{"formula": "SiO2 (amorphous, dried, strained and exposed Si, free OH: 1.4/nm²)", "case": "Si atom (bonded to O and 3 C) of intact adsorbed SiMe3(OMe), coverage 0.69 × 10¹⁴ cm⁻²", "xc": "r2SCAN+rVV10", "remark": "one small patch, and a learned potential made the glass; the surface is metastable, as it has a lower form", "bond distance R(Si–O) [Å]": 1.75, "smallest bond length d(Si–C) [Å]": 1.85, "d_max(Si–C) [Å]": 1.86, "height above the topmost non-hydrogen atom of the adsorbate-free surface [Å]": 1.1}